{"compound": "SrAuAs(11-20) slab", "space_group": "P-6m2", "system": "11.0 Å film", "method": "MS-B86bl", "density of states within about 0.2 eV of the Fermi level [states/eV per atom]": 0.175}